Zn2SnSiAs4 (#121), (0 0 1) surface plane, outermost layer half a plane of Zn, subsurface 2 As; r²SCAN; theoretical Eg(surface) 0.38 eV
Ca3Cr3(PO4)4 (P-1), (100) surface, ending in Ca over O; r2SCAN+U; theoretical Eg(surface) 2.77 eV
Ba2ZnTeO6 (#225), (1 0 0) surface plane, outermost layer half a plane of Ba, subsurface O; r²SCAN; theoretical Eg(surface) 1.24 eV
sodium trihydrogen selenite (#14), (0 1 1) surface plane, outermost layer H, subsurface Se, O, O and H; r²SCAN; theoretical Eg(surface) 4.52 eV
LiSrSb (#62), (1 0 0) surface plane, outermost layer half a plane of Sr, subsurface Li, Sb, Sb, Li, 2 Sr and Li; r2SCAN+rVV10 (remark: The ionisation energy lies outside the usual range, so it may be wrong); theoretical Eg(surface) 0.47 eV
luzonite Ga3AlAs4 (#215), (1 0 0) surface plane, outermost layer half a plane of Ga, subsurface 2 As; r²SCAN; theoretical Eg(surface) 1.08 eV
MgP2 (P43212), (100) surface, ending in 2 P over Mg; r²SCAN; theoretical Eg(surface) 0.00 eV
magnesium sulphide (#160), (11-20) surface plane, outermost layer MgS, subsurface MgS; r²SCAN; theoretical Eg(surface) 4.01 eV
Y(SeO3)F (#11), (1 0 0) surface plane, outermost layer F, subsurface Se; r²SCAN; theoretical Eg(surface) 4.46 eV
Ca2AlSbO6 (P21/c), (10-1) surface, ending in 2 O over O; r²SCAN; theoretical Eg(surface) 2.16 eV
Sr3Se2S (#71), (0 1 0) surface plane, outermost layer Sr3Se2S, subsurface Sr3Se2S; r2SCAN+rVV10; theoretical Eg(surface) 2.63 eV
SrAgSeF (#129), (1 0 2) surface plane, outermost layer AgF, subsurface Se; r²SCAN; theoretical Eg(surface) 1.07 eV
Ag5SiO4 (#58), (1 1 0) surface plane, outermost layer 2 O (out of Ag2O2), subsurface 2 Ag (out of Ag2O2) and Si; r²SCAN; theoretical Eg(surface) 0.53 eV
AgRh(SO4)2 (#12), (1 1 0) surface plane, outermost layer half a plane of O, subsurface S, half a plane of O and 2 O; r²SCAN; theoretical Eg(surface) 0.73 eV
Rb2Se5 (#19), (0 0 1) surface plane, outermost layer Se, subsurface RbSe; r2SCAN+rVV10; theoretical Eg(surface) 1.08 eV
Ba2SnS4 (#14), (0 1 0) surface plane, outermost layer S, subsurface S; r2SCAN+rVV10; theoretical Eg(surface) 2.42 eV
germanium monosulfide (#129), (1 0 3) surface plane, outermost layer S, subsurface Ge and S; r2SCAN+rVV10; theoretical Eg(surface) 0.71 eV
CuC2NH2Br (#2), (1 -1 0) surface plane, outermost layer H, subsurface H; r2SCAN+rVV10; theoretical Eg(surface) 1.03 eV
CdSb2 (#33), (1 1 0) surface plane, outermost layer Cd, subsurface CdSb2; r2SCAN+rVV10; theoretical Eg(surface) 0.92 eV
Ba2TmInSe5 (#36), (0 1 0) surface plane, outermost layer Se, subsurface InSe; r2SCAN+rVV10 (remark: 4f levels left out); theoretical Eg(surface) 1.00 eV
BaCo2(PO4)2 (#148), (01-15) surface plane, outermost layer O, subsurface O; r2SCAN+U; theoretical Eg(surface) 2.63 eV
Na(H3PO4)(HSO4) (P21), (001) surface, ending in H over O, O and P; r2SCAN+rVV10; theoretical Eg(surface) 6.37 eV
yttrium scandate (#148), (10-11) surface plane, outermost layer O, subsurface Sc; r²SCAN; theoretical Eg(surface) 4.51 eV
Eu2PdH4 (#62), (0 0 1) surface plane, outermost layer Eu, subsurface 2 H; r²SCAN; theoretical Eg(surface) 0.27 eV
La2SnO5 (Pnma), (100) surface, ending in 2 O over LaSnO; r²SCAN; theoretical Eg(surface) 0.48 eV
Hg2(H4TeO6)(H6TeO6)·2H2O (#2), (-1 1 1) surface plane, outermost layer H, subsurface H, O and H2O2; r2SCAN+rVV10; theoretical Eg(surface) 3.47 eV
Mg2TaN3 (#36), (1 0 0) surface plane, outermost layer Mg, subsurface N; r²SCAN; theoretical Eg(surface) 3.42 eV
ZrCuSiAs-type LaZnAsO (P4/nmm), (102) surface, ending in ZnO over As; r²SCAN; theoretical Eg(surface) 0.69 eV
Berthollet's salt (#62), (1 0 0) surface plane, outermost layer O, subsurface Cl; r²SCAN; theoretical Eg(surface) 5.97 eV
hafnium germanate (#88), (1 0 1) surface plane, outermost layer HfO, subsurface O; r²SCAN; theoretical Eg(surface) 4.17 eV
SrZnPF (#129), (1 0 1) surface plane, outermost layer P, subsurface ZnF; r²SCAN; theoretical Eg(surface) 1.19 eV
hexagonal dysprosium(III) oxide, (10-11) surface plane, outermost layer half a plane of O, subsurface Dy; r²SCAN (remark: 4f levels left out); theoretical Eg(surface) 4.03 eV